Compound & System & Functional & Remark & Equilibrium trap charge state with EF at Ev of a-In2O3 [e] & q(EF = E_CBM), a-In2O3 [e] \\
\hline
O vacancy with Mg in place of Hf beside it near the interface of amorphous HfO2 on amorphous In2O3 & 0.6 Å into the a-In2O3 from interface 1 & HISS & one site in one model; shallow levels aren't counted; a nearby site is lower; a lower state of another sort isn't counted & 2 & 0.00 \\